{"formula": "BeTe", "sg": "F-43m", "case": "(100) surface, 19.8 Å slab, with a stepped cut in a cell of 5.66 × 5.66 Å, for the Te atom 0.05 Å below the outermost atom", "xc": "r²SCAN", "remark": "the clean faces are a reconstruction, which may need heat to form; may depend on the slab's thickness", "net Bader charge [e]": -1.50, "shortest Te-Be interatomic distance [angstrom]": 2.205}
{"formula": "(10-11) Al2O3 surface", "sg": "R-3c", "case": "corundum-type structure, 15.7 Å slab, with a stepped cut in a cell of 5.13 × 8.46 Å at 95°, for the Al atom 0.74 Å below the outermost atom", "xc": "r²SCAN", "net Bader charge [e]": 2.47, "shortest Al-O interatomic distance [angstrom]": 1.694}
{"formula": "(111) TaN surface", "sg": "Fm-3m", "case": "17.8 Å slab, cut between atomic planes 1.27 Å apart, with Ta outermost on one side and N on the other, reconstructed in a cell of 3.11 × 5.38 Å, on the side cut with N outermost, for the Ta atom 0.88 Å below the outermost atom", "xc": "r²SCAN", "remark": "in r2SCAN the structure is unstable, or nearly so, even before it's strained; may depend on the slab's thickness; the slab may have begun to change phase, so it may depend on the thickness; the clean faces are a reconstruction, which may need heat to form; the slab has begun to turn into another phase", "Bader charge (lower of 2 distinct values) [e]": 2.29, "Bader partial charge QB (max. of 2 distinct values) [e]": 2.30, "nearest-neighbor Ta–N distance (smaller of 2 distinct values) [angstrom]": 1.943, "d_min(Ta–N), higher of 2 distinct values [angstrom]": 1.973}
{"formula": "(01-12) AlN surface", "sg": "P63mc", "case": "wurtzite, 18.3 Å thick slab, stepped cleavage in a 6.21 × 7.96 Å surface cell with a 67° cell angle, Al atom 0.08 Å beneath the topmost atom of one of the two surfaces", "xc": "r²SCAN", "remark": "may depend on the slab's thickness", "net Bader charge [e]": 2.34, "shortest Al-N interatomic distance [angstrom]": 1.769}